First-principles data

| Crystal | Symmetry | System | Theory | Remark | Result |
|---|---|---|---|---|---|
| Ti2NbMo3(010) | Amm2, #38 | film 6.5 angstroms in thickness | r2SCAN | - | mean nearest-neighbour distance 2.652 Å; film thickness (nucleus to nucleus) 4.386 Å; minimum nearest-neighbour distance 2.579 Å |
| MnAu3 | P63/mmc | (0001) surface, 7.0 Å film | PBEsol | not the ground state | mean nearest-neighbour distance 2.796 Å; film thickness (nucleus to nucleus) 4.760 Å; minimum nearest-neighbour distance 2.770 Å |
| SrPd2Al(010) | Pmmn, #59 | film 13.7 angstroms in thickness | r2SCAN | - | mean nearest-neighbour distance 2.705 Å; film thickness (nucleus to nucleus) 12.87 Å; minimum nearest-neighbour distance 2.514 Å |
| Ba2MgS2I2(100) | I4/mmm, #139 | film 12.4 angstroms in thickness | HSE06 | - | mean nearest-neighbour distance 2.902 Å; film thickness (nucleus to nucleus) 10.27 Å; minimum nearest-neighbour distance 2.425 Å |
| Ru(0001) | R-3m, #166 | film 10.7 angstroms in thickness | r2SCAN | - | mean nearest-neighbour distance 2.581 Å; film thickness (nucleus to nucleus) 8.403 Å; minimum nearest-neighbour distance 2.557 Å |
| Mg5MnPt6(001) | Immm, #71 | film 6.2 angstroms in thickness | r2SCAN | - | mean nearest-neighbour distance 2.668 Å; film thickness (nucleus to nucleus) 4.509 Å; minimum nearest-neighbour distance 2.602 Å |
| FrLi2As(010) | Pmmn, #59 | film 7.0 angstroms in thickness | HSE06 | - | mean nearest-neighbour distance 2.756 Å; film thickness (nucleus to nucleus) 5.763 Å; minimum nearest-neighbour distance 2.514 Å |
| Sc4Rh2CuZn(10-10) | R-3m, #166 | film 3.9 angstroms in thickness | r2SCAN | - | mean nearest-neighbour distance 2.579 Å; film thickness (nucleus to nucleus) 3.067 Å; minimum nearest-neighbour distance 2.371 Å |
| Na4AgI5 | R-3m | (11-20) surface, 4.5 Å film | HSE06 | - | mean nearest-neighbour distance 2.967 Å; film thickness (nucleus to nucleus) 2.838 Å; minimum nearest-neighbour distance 2.858 Å |
| Ti2As(001) | Pnma, #62 | film 16.3 angstroms in thickness | r2SCAN | - | mean nearest-neighbour distance 2.565 Å; film thickness (nucleus to nucleus) 14.56 Å; minimum nearest-neighbour distance 2.525 Å |
| TiTaW | P3m1 | (11-20) surface, 6.8 Å film | r2SCAN | - | mean nearest-neighbour distance 2.688 Å; film thickness (nucleus to nucleus) 4.443 Å; minimum nearest-neighbour distance 2.662 Å |
| In2GaAs3(100) | Cmc21, #36 | film 8.2 angstroms in thickness | HSE06 | - | mean nearest-neighbour distance 2.518 Å; film thickness (nucleus to nucleus) 7.614 Å; minimum nearest-neighbour distance 2.391 Å |
| BaPt4Al4 | - | (101) film, ~8 Å thick, indexed on the ordered crystal's axes, outermost Al replaced by Zn | PBEsol | - | mean nearest-neighbour distance 2.515 Å; vertical distance between the top and bottom atoms 7.178 Å; minimum distance d_min from a substitution site to any atom in the rest of the slab 2.487 Å |
| BaPdGe3 | I4mm | (100) surface, 9.1 Å film | r2SCAN | - | mean nearest-neighbour distance 2.704 Å; film thickness (nucleus to nucleus) 7.083 Å; minimum nearest-neighbour distance 2.437 Å |
| SrMg2Ag4 | - | (100) film, ~11 Å thick, indexed on the ordered crystal's axes, outermost Ag replaced by Pd | PBEsol | - | mean nearest-neighbour distance 2.764 Å; vertical distance between the top and bottom atoms 9.370 Å; minimum distance d_min from a substitution site to any atom in the rest of the slab 2.588 Å |
| FePdNi4(100) | C2/m, #12 | film 7.5 angstroms in thickness | PBEsol | - | mean nearest-neighbour distance 2.415 Å; film thickness (nucleus to nucleus) 6.096 Å; minimum nearest-neighbour distance 2.357 Å |
| Hf2ZnSi | - | (010) film, ~9 Å thick, indexed on the ordered crystal's axes, outermost Zn replaced by Hg | PBEsol | - | mean nearest-neighbour distance 2.592 Å; vertical distance between the top and bottom atoms 8.454 Å; minimum distance d_min from a substitution site to any atom in the rest of the slab 2.829 Å |
| KLi2AcBi2(11-20) | P-3m1, #164 | film 7.3 angstroms in thickness | HSE06 | - | mean nearest-neighbour distance 3.007 Å; film thickness (nucleus to nucleus) 6.196 Å; minimum nearest-neighbour distance 2.698 Å |
| CdHg4Te5 | I-4m2 | (100) surface, 4.6 Å film | r2SCAN | - | mean nearest-neighbour distance 2.765 Å; film thickness (nucleus to nucleus) 2.935 Å; minimum nearest-neighbour distance 2.764 Å |
| TiCu3 | P63/mmc | (0001) surface, 8.3 Å film | r2SCAN | - | mean nearest-neighbour distance 2.563 Å; film thickness (nucleus to nucleus) 6.231 Å; minimum nearest-neighbour distance 2.556 Å |
| In2AlN2P | Imm2 | (010) surface, 7.5 Å film | PBEsol | - | mean nearest-neighbour distance 2.206 Å; film thickness (nucleus to nucleus) 5.409 Å; minimum nearest-neighbour distance 1.925 Å |
| Mg4Ag5Sn(110) | P4/mmm, #123 | film 9.6 angstroms in thickness | r2SCAN | - | mean nearest-neighbour distance 2.830 Å; film thickness (nucleus to nucleus) 7.645 Å; minimum nearest-neighbour distance 2.780 Å |
| Nd2Ni2Al(100) | Immm, #71 | film 4.1 angstroms in thickness | PBEsol | - | mean nearest-neighbour distance 2.516 Å; film thickness (nucleus to nucleus) 2.735 Å |
| MgAg8Sn2(110) | C2/m, #12 | film 7.9 angstroms in thickness | r2SCAN | - | mean nearest-neighbour distance 2.817 Å; film thickness (nucleus to nucleus) 7.032 Å; minimum nearest-neighbour distance 2.718 Å |
| Ca2CrSbO6(010) | P21/c, #14 | film 11.0 angstroms in thickness | r2SCAN | - | mean nearest-neighbour distance 1.960 Å; film thickness (nucleus to nucleus) 10.47 Å; minimum nearest-neighbour distance 1.674 Å |
| Ti2VGe2(101) | P4/mbm, #127 | film 7.7 angstroms in thickness | r2SCAN | - | mean nearest-neighbour distance 2.526 Å; film thickness (nucleus to nucleus) 7.246 Å; minimum nearest-neighbour distance 2.454 Å |
| YPdAl(001) | Pnma, #62 | film 11.5 angstroms in thickness | r2SCAN | - | mean nearest-neighbour distance 2.653 Å; film thickness (nucleus to nucleus) 10.33 Å; minimum nearest-neighbour distance 2.561 Å |
| Ag8Cu | - | (100) film, ~9 Å thick ({731} of the parent cubic lattice), outermost Ag replaced by Zn | PBEsol | - | mean nearest-neighbour distance 2.653 Å; vertical distance between the top and bottom atoms 7.984 Å; minimum distance d_min from a substitution site to any atom in the rest of the slab 2.496 Å |
| PdCu3(100) | I4/mmm, #139 | film 3.7 angstroms in thickness | r2SCAN | - | mean nearest-neighbour distance 2.492 Å; film thickness (nucleus to nucleus) 2.005 Å; minimum nearest-neighbour distance 2.476 Å |
| RbAmO2F2(11-20) | R-3m, #166 | film 6.3 angstroms in thickness | PBEsol | - | mean nearest-neighbour distance 2.164 Å; film thickness (nucleus to nucleus) 4.426 Å; minimum nearest-neighbour distance 1.812 Å |
| Tl2RuCl2Br4(110) | C2/m, #12 | film 11.3 angstroms in thickness | r2SCAN | - | mean nearest-neighbour distance 2.618 Å; film thickness (nucleus to nucleus) 8.880 Å; minimum nearest-neighbour distance 2.291 Å |
| TiCu2Ga(110) | Fm-3m, #225 | film 8.4 angstroms in thickness | r2SCAN | - | mean nearest-neighbour distance 2.569 Å; film thickness (nucleus to nucleus) 6.371 Å; minimum nearest-neighbour distance 2.556 Å |